Computed values

* Hf1 O4 Zr1 in No. 7, Al_Hf defect, polar orthorhombic phase, Hf and Zr in alternate (001) planes, charge +1, spin 1, about C1 symmetry, nucleus: Zr with 7 O at 2.04 to 2.29 Å, 3.8 Å from the atom with the most spin: HSE06 hybrid DFT (remark: a lower, rearranged state exists; the isotropic part is numerically unsure by about 3 MHz; the isotropic part lacks core polarization) ⁹¹Zr Fermi contact term A_iso 4.39 MHz
* SiF₃-CH₃ + H2O reaction (aqueous, NH₃-assisted, Si-C cleavage, low-k OSG cluster model), 3 additional explicit H₂O, etchant at 1 mol L⁻¹, associative reaction path: DLPNO-CCSD(T)/CBS//B3LYP-D4 plus ωB97M-V/SMD solvation (remark: this method missed its lab check) Gibbs energy of activation at 25 °C taken as the largest increase from the reactants or any preceding minimum 150.6 kJ/mol, per-bond log10 TST rate (rate in s⁻¹) for 1 M etchant at T = 25 °C -13.6
* anatase TiO₂ in No. 141, N_O-N_O pair, global-minimum configuration found for each charge state: HSE06 hybrid DFT (remark: not checked against measurements) minimum eigenvalue of the elastic dipole tensor P(q = +4), electron chemical potential at the VBM (positive for a defect that expands the host) 20.4 eV, middle of the three eigenvalues of the elastic dipole P, charge state q = +4, Fermi level pinned at the VBM, P > 0 for expansion 23.5 eV, elastic dipole tensor, max. principal value (q = +4, EF at VBM, > 0 for expansion) 28.8 eV
* Lu6 Mo1 Sb2 in No. 189, r²SCAN geometry: r2SCAN + SOC + Boltzmann transport with a constant mean free path (remark: not checked against measurements; without dispersion, so weakly bound layers or chains may lie too far apart) transverse ordinary magnetoresistance Δρ/ρ0 (three-axis mean, B × mean free path = 100 T·nm) 4.0 %, transverse ordinary magnetoresistance Δρ/ρ0 (three-axis mean, B × mean free path = 1000 T·nm) 160 %, orbital LMR at B × MFP = 100 T nm (mean of three axes) 1.4 %, orbital LMR at B × MFP = 1000 T nm (mean of three axes) 25 %
* gas-phase reaction Mo(OtBu)5 → Mo(OtBu)4 + OtBu: a collision-limit estimate on PBE0-D3(BJ) (remark: not checked against measurements; a ground state's spin is unsure) log10 of an upper bound on the high-pressure rate constant in s⁻¹ at 200 °C -8.6, log10 of an upper bound on the high-pressure rate constant in s⁻¹ at 300 °C -3.5, log10 of an upper bound on the high-pressure rate constant in s⁻¹ at 400 °C 0.0
* amorphous indium gallium oxide with an atomic In:Ga ratio of 1:1, O atom (bonded to 2 In and 1 Ga; 3.68 Å from the defect) at an O vacancy holding one H (charge +1; as H on metal; the missing O was bonded to 2 In and 2 Ga; nearest metals In at 2.2 Å, Ga at 2.4 Å, Ga at 2.4 Å, In at 2.8 Å and Ga at 3.4 Å): LAK on r2SCAN geometries (remark: such values missed their lab check; a learned potential made the glass) ¹⁷O C_Q 4.33 MHz
* amorphous In2O3, In atom (bonded to 6 O at 2.06 to 2.52 Å), defect-free, quenched sample 4: LAK on r2SCAN geometries (remark: such values missed their lab check, which had only other elements; a learned potential made the glass) ¹¹⁵In C_Q -194 MHz
* adsorbate-free β-Si₃N₄(0001), W atom (in F4W; bonded to 4 F, and to N of the surface) of reacted WF6 (split into F4W (on N and Si) and 2 × F (on Si)), adsorbed at an areal density of 0.67/nm²: PBEsol ΔSCF on r2SCAN+rVV10 geometries (remark: its lab check passed, but had no case like this; the surface is metastable, as it has a lower form; its calibration, in a metal, may not carry over; other products may be lower; less sure, as electrons probably drifted into a level that the hole pulls down; functionals disagree widely; less sure for a transition metal in a compound) W 4f7/2 BE (vs. E_vac of the adsorbate-free surface, one-point calibration to experiment) 41.24 eV
* α-cristobalite SiO₂(101) surface with 4.9 single silanols/nm², etch step (*O)3GeF + H2O(g) → (*O)2GeF(OH) + *OH (H2O breaking the Ge-O back bond; Ge in place of the reacting Si atom), 1.63 nm² surface cell: transition-state theory on HSE06-D3(BJ)//r2SCAN+rVV10 with a CCSD(T) cluster correction (remark: r2SCAN+rVV10 missed its lab check on barriers; a higher saddle may lie on the way) log10(r/s⁻¹) for barrier crossing per vacant site from the gas at 1 Torr and 25 °C -14.2, log10(r/s⁻¹) for barrier crossing per vacant site from the gas at 1 Torr and 250 °C -7.4, log10(r/s⁻¹) for barrier crossing per vacant site from the gas at 1 Torr and 600 °C -3.6, log10 of the elementary-step rate constant in s⁻¹ from the adsorbed state at T = 25 °C -13.9, log10 of the elementary-step rate constant in s⁻¹ from the adsorbed state at T = 250 °C -2.9, log10 of the elementary-step rate constant in s⁻¹ from the adsorbed state at T = 600 °C 3.0
* substitutional F on the O site in amorphous In-Ga-O (In:Ga = 3:1), charge state +1, fluoride ion, bond lengths F–Ga 1.98 Å and F–In 2.15 Å: r2SCAN meta-GGA (remark: a learned potential made the glass) ω_max of the defect (harmonic, host fixed) 360 cm-1, atoms-in-molecules (AIM) charge on that fluorine atom -0.79 e
* neutral Ag atom interacting with a neutral Hg atom in vacuum, lowest-energy state found, separate α and β spatial orbitals: scalar-relativistic r2SCAN expectation value of the S² operator with the atoms 0.4 Å apart 0.76, expectation value of the S² operator with the atoms 0.45 Å apart 0.75, expectation value of the S² operator with the atoms 0.5 Å apart 1.76, expectation value of the S² operator with the atoms 0.6 Å apart 0.75, expectation value of the S² operator with the atoms 0.7 Å apart 0.76, expectation value of the S² operator with the atoms 0.8 Å apart 0.76
* pseudomorphic V/ML-WS₂, where ML denotes a single layer of WS₂: GGA-PBEsol (remark: the same calculation in r2SCAN+rVV10 missed its lab check on wetting) ΔE per atom for adding monolayer 1 from unstrained bulk metal (< 0 for wetting) 1.74 eV, energy change per atom on transferring metal from its unstrained bulk to monolayer 2 0.37 eV, energy change per atom on transferring metal from its unstrained bulk to monolayer 3 0.47 eV, energy per unit area to cover the bare substrate with one monolayer taken from the bulk metal 3.26 J m⁻²
* amorphous indium gallium zinc oxide with an atomic ratio of In:Ga:Zn = 5:1:3, O atom (bonded to 1 In, 2 Ga and 1 Zn; 2.76 Å from the defect) at an O vacancy (charge +2; the missing O was bonded to 1 Ga and 2 Zn; nearest metals Zn at 2.4 Å, Zn at 2.5 Å, Ga at 2.7 Å, In at 2.9 Å and Ga at 3.4 Å): HSE06 on r2SCAN geometries (remark: such values missed their lab check; a learned potential made the glass; the sign means little, as η is near 1) ¹⁷O C_Q -3.42 MHz
* diamond cubic Si, Ga_Si-Feᵢ pair, charge 0, spin 3/2, about C3v symmetry, nucleus: Si with 3 Si at 2.35 to 2.39 Å, 1 Ga at 2.44 Å and 1 Fe at 2.69 Å, 2.69 Å from the atom with the most spin, mean of 3 alike: HSE06 hybrid DFT (remark: the isotropic part lacks core polarization) ²⁹Si isotropic hyperfine coupling constant -8.92 MHz, b(²⁹Si) (A∥ = a + 2b) -1.07 MHz
* antipolar orthorhombic (Pbca) ZrO2 with Sr on 3.12% of the cation sites and compensating vacancies on 1.56% of the O sites, clamped to the polar phase's (001) plane at -2% biaxial strain, in its own lowest orientation, one quasi-random Zr31SrO63 cell: HSE06 on r2SCAN+rVV10 geometries (remark: not checked against measurements) HOMO energy relative to the polar Pca2_1 film, anion-aligned -0.13 eV, conduction-band offset relative to the polar Pca21 film (anion-aligned) 0.07 eV
* hydroxylated monoclinic HfO₂(1̄11) surface (2.3 terminal OH/nm², 2.3 bridging OH/nm²), surface O atom (bonded to 3 Hf, and to Hf of the adsorbate; 1.4 Å below the adsorbate-free surface's top heavy atom) beside the adsorbed product of the step O-H* + O-Hf(C5H5)(NMe2)2* → (O)2Hf(C5H5)(NMe2)* + HNMe2 (earlier: HfCp(NMe2)3 binds at O-H and loses NMe2 as HNMe2), adsorbed at an areal density of 0.76/nm²: r2SCAN+rVV10 (remark: the product may have lower forms) min. O-Hf bond distance 2.16 Å, longest O–Hf bond length 2.25 Å, O(surface)-Hf(adsorbate) bond distance 2.33 Å
* freestanding (001)-oriented Hf₀.₅Zr₀.₅O₂ thin film 6 cation layers thick, cut from the ferroelectric orthorhombic Pca2_1 phase, polar axis c, Hf and Zr in alternate planes, 1×2 cell, with 2 × (OH⁻ added on the positive face and H⁺ added on the negative face), doped with 2 Gd for Hf and 1 O vacancy per 53 Å² cell, dopants in the outermost cation layer at the polarization's negative face: r2SCAN+rVV10 (remark: not checked against measurements; sensitive to the arrangement of H; the k-mesh can miss a band edge; 4f levels left out) ionization energy at the positive polar face 6.74 eV, ionization potential (IP) of the negative polar face 6.21 eV, EA (positive polar face) 2.64 eV, electron affinity (EA) on the face with negative polarisation charge 2.11 eV, calculated band gap Eg (counting any surface states) 4.1 eV
* Th at the Σ9 (221)[1-10] symmetric tilt grain boundary in fcc Ir, one solute atom per 0.89 nm²: GGA-PBEsol (remark: the same calculation in r2SCAN missed its lab check) segregation energy at the most stable site, relative to a substitutional site in bulk Ir (negative = favorable segregation) -2.29 eV
* CHCCCH adsorbate on Ru(101̄5): rev-vdW-DF2 (remark: this method missed its lab check) adsorbate binding energy (negative = attractive) -4.96 eV, formation energy w.r.t. CH₄(g) + H₂(g) 3.89 eV
* β-Mo₂N(001) surface reaction MoO₂(NH)Br(ad) + H(ad) → MoO₂(NH)(ad) + HBr(ad) (Mo/N termination): RPBE//rev-vdW-DF2 (remark: the program warned about an electronic state; only an estimate, as no saddle converged) ΔE‡ from the separately adsorbed reactants 2.73 eV
* zinc-blende SiGe, P_Ge-Vac_Si pair, an ordered alloy, charge -2, spin 1/2, about Cs symmetry, nucleus: Si with 4 Ge at 2.40 to 2.41 Å, 6.22 Å from the atom with the most spin, mean of 2 alike: r2SCAN on HSE06 geometries spin-up minus spin-down electron count in the atom's Voronoi cell 0.009 electrons
* TiSi2 in Fddd, C54 structure, axes b < a < c, in shear on (001) along [010], other stresses relaxed: RPBE (remark: the same calculation in r2SCAN missed its lab check; in r2SCAN an instability sets in before the peak) τ_ideal (true shear stress, first peak) 19.8 GPa
* gas-phase reaction AlMe2 → AlMe + Me: PBE0-D3(BJ) r(Al-C), leaving ligand, reactant geometry 1.969 Å, sum of Wiberg-Mayer bond orders to the leaving ligand 0.87, inverse compliance constant of the breaking bond 207 N/m, atoms-in-molecules (AIM) charge on the leaving ligand in the reactant -0.75 e, vertical electronic dissociation energy (unrelaxed fragments) 246 kJ/mol
* initially clean m-ZrO₂(1̄11) with an adsorbed HBr density of 1.5 × 10¹⁴ cm⁻², 1.33 nm² surface cell: rev-vdW-DF2//r2SCAN+rVV10 vacuum level offset between the modified and unmodified surfaces (modified minus unmodified), referenced to the bulk-like region of the slab 0.27 eV